{"formula": "Cu2GeSe3", "sg": "P31m, No. 157", "case": "silicon-on-germanium substitution, 1/6 substitution", "xc": "HISS", "density of electronic states g(E) within roughly 0.4 eV on either side of the Fermi level [states/eV per atom]": 0.092}
{"formula": "GeSe", "sg": "R-3m, No. 166", "experiment": "GeSe (Pnma): formation enthalpy -50.3 kJ/mol (298.15 K, fluorine combustion calorimetry)", "xc": "hybrid DFT (HSE06)", "remark": "doubtful: it includes the strain energy of another functional's geometry", "formation energy [eV atom⁻¹]": -0.2}